Calculated properties

a free-standing (001) film of 6 cation layers cut from monoclinic (P21/c) Hf0.5Zr0.5O2, Hf and Zr in alternate planes, with 2 H2O taken up on each face per 27 Å² cell; one-shot HSE06 on r²SCAN+rVV10 orbitals and geometries (remark: not checked against measurements; sensitive to the arrangement of H; the k-mesh can miss a band edge); E_vac − E_CBM(bulk) at the surface with the higher vacuum level 1.68 eV; electron affinity (EA) based on the bulk conduction band edge, on the side where the vacuum level is lower 1.43 eV
free-standing (010) slab of monoclinic (P21/c) HfO2 with 6 cation layers, with 1 HCl taken up on each face per 26 Å² cell; one-shot HSE06 on r²SCAN+rVV10 orbitals and geometries (remark: not checked against measurements; sensitive to the arrangement of H; the k-mesh can miss a band edge); electron affinity from the bulk CBM, averaged over both surfaces 3.34 eV
free-standing (0001) film of 4 cation layers cut from hexagonal (P-3m1) La2O3, indexed on a 3.9 × 3.9 × 6.1 Å cell, at +2% biaxial strain, bare; one-shot HSE06 on r²SCAN+rVV10 orbitals and geometries (remark: not checked against measurements; the k-mesh can miss a band edge); electron affinity from the bulk CBM, averaged over both surfaces 0.65 eV
a free-standing (112) film of 8 cation layers cut from anatase (I41/amd) TiO2, bare; one-shot HSE06 on r²SCAN+rVV10 orbitals and geometries (remark: not checked against measurements; one-shot gaps come out too wide in this compound; the k-mesh can miss a band edge); electron affinity from the bulk CBM, averaged over both surfaces 4.80 eV
(100) slab in vacuum with 6 cation layers cleaved from bulk θ-Al2O3 (space group C2/m), indexed on a 11.8 × 2.9 × 5.6 Å cell, in-plane lattice relaxed, with areas as cut, bare; one-shot HSE06 on r²SCAN+rVV10 orbitals and geometries (remark: not checked against measurements; the k-mesh can miss a band edge); electron affinity from the bulk CBM, averaged over both surfaces 1.31 eV
freestanding (001)-oriented ZrO2 thin film 6 cation layers thick, cut from the ferroelectric orthorhombic Pca2_1 phase, polar axis c, at -3% biaxial strain, with 1 × (OH⁻ added on the positive face and H⁺ added on the negative face) per 25 Å² cell; one-shot HSE06 on r²SCAN+rVV10 orbitals and geometries (remark: not checked against measurements; sensitive to the arrangement of H; the k-mesh can miss a band edge); electron affinity from the bulk CBM at the positive polar surface 1.85 eV; electron affinity from the bulk CBM at the negative polar surface 2.59 eV
free-standing α-PbO2-type (Pbcn) SnO2(110) slab with 3 cation layers, indexed on a 4.7 × 5.7 × 5.2 Å cell, bare; one-shot HSE06 on r²SCAN+rVV10 orbitals and geometries (remark: not checked against measurements; a one-shot gap may be too wide; the k-mesh can miss a band edge); electron affinity averaged over both surfaces 5.54 eV; computed bandgap (counting any surface states) 2.81 eV
unsupported (111) thin film of fluorite-structured CeO2 (Fm-3m) with 3 cation layers, bare; one-shot HSE06 on r²SCAN+rVV10 orbitals and geometries (remark: not checked against measurements; one-shot gaps come out too wide in this compound; the k-mesh can miss a band edge); electron affinity from the bulk CBM, averaged over both surfaces 2.75 eV
unsupported MgO(110) film (NaCl structure, Fm-3m, 10 cation layers), 2×2 cell, with 5 H2O taken up on each face per 50 Å² cell; r²SCAN+rVV10 (remark: not checked against measurements; some molecules are loosely bound and turn easily; sensitive to the arrangement of H; the k-mesh can miss a band edge); electron affinity from the bulk CBM, averaged over both surfaces 0.96 eV
unsupported w-AlN(10-10) film (P6_3mc, 3 cation layers), bare; one-shot HSE06 on r²SCAN+rVV10 orbitals and geometries (remark: not checked against measurements; it may have no barrier to the lower form; only metastable; the k-mesh can miss a band edge); electron affinity from the bulk CBM, averaged over both surfaces 1.29 eV
a free-standing (11-20) film of 10 cation layers cut from wurtzite (P63mc) GaN, with 3 H2O taken up on each face per 29 Å² cell; r²SCAN+rVV10 (remark: not checked against measurements; some molecules are loosely bound and turn easily; sensitive to the arrangement of H; the k-mesh can miss a band edge); E_vac − E_CBM(bulk) at the surface with the higher vacuum level 3.59 eV; electron affinity (EA) based on the bulk conduction band edge, on the side where the vacuum level is lower 3.49 eV